{"formula": "bare NiAl(110) slab", "case": "(cyclopentadienyl)tris(dimethylamido)hafnium adsorbed, 0.92 nm² cell", "xc": "transition-state theory on r2SCAN+rVV10", "remark": "not checked against measurements; crowded by its periodic images", "Arrhenius E_a for molecular desorption at 250 °C [eV]": 1.30, "log₁₀ of the Arrhenius prefactor for desorption of the intact molecule, in s⁻¹, at 250 °C": 23.3, "log10 of the first-order rate constant for molecular desorption in s⁻¹ at 150 °C": 7.8, "log10 of the first-order rate constant for molecular desorption in s⁻¹ at 250 °C": 10.8, "log10 of the first-order rate constant for molecular desorption in s⁻¹ at 350 °C": 12.8}
{"formula": "bare TiN(100)", "case": "H2O adsorbed on a full inhibitor layer of butylphosphonic acid (bound by BuPO3H2 → PC4H10O3* + ½ H2; 5.6 per nm²), 1.78 nm² cell", "xc": "transition-state theory on optB88-vdW//r2SCAN+rVV10", "remark": "r2SCAN+rVV10 missed its lab check on layers' densities and losses; its electronic state is in doubt", "Arrhenius E_a for molecular desorption at 250 °C [eV]": 0.05, "log10 of the first-order rate constant for molecular desorption in s⁻¹ at 150 °C": 12.6, "log10 of the first-order rate constant for molecular desorption in s⁻¹ at 250 °C": 12.7, "log10 of the first-order rate constant for molecular desorption in s⁻¹ at 350 °C": 12.8, "log10 of the first-order rate constant for molecular desorption in s⁻¹ at 450 °C": 12.8}